First-principles data

With r2SCAN+rVV10, we obtain for B2H6 adsorbed on bare hexagonal La2O3(0001) (coverage 0.83 per nm², intact) (remark: at best metastable, as a reacted form is lower in r2SCAN+rVV10) a shortest bond from adsorbate H to surface La of 2.85 Å and a largest Δd(B-H) on adsorption of 0.005 Å.